{"formula": "Sr5Ge3", "sg": "I4/mcm, no. 140", "xc": "r²SCAN, harmonic", "minimum optical phonon frequency at q = 0 (r2SCAN, imaginary given as negative) [1/cm]": 31, "r2SCAN frequency of the highest-lying Γ phonon before the LO-TO correction [1/cm]": 200, "ω_min at cell-doubling q-points (r2SCAN, negative if imaginary) [1/cm]": -8, "r²SCAN minimum phonon frequency (negative if imaginary, otherwise set to 0) [1/cm]": -8, "highest frequency in the r²SCAN phonon dispersion [1/cm]": 200}
{"formula": "TiGe2O6", "sg": "P42/mnm", "case": "temperature: 900, bands: hse06, carriers: holes, doping: 19", "xc": "phonons at Γ and the response to a field (r²SCAN+U)", "total (electronic + ionic) dielectric constant passed to AMSET": 22.8, "ħω_po [meV]": 86}